First-principles data

[HSE06 on r2SCAN geometries] low-density amorphous InGaZnO4 (5.53 g/cm³), O atom (bonded to 1 Ga and 2 Zn; 3.45 Å from the defect) at an O vacancy (charge 0; the missing O was bonded to 2 In and 1 Ga; nearest metals Ga at 1.2 Å, In at 1.8 Å, In at 2.6 Å, Ga at 3.3 Å and Zn at 3.6 Å) (remark: such values missed their lab check; a learned potential made the glass): ¹⁷O quadrupole coupling C_Q (eQV_zz/h) = 5.27 MHz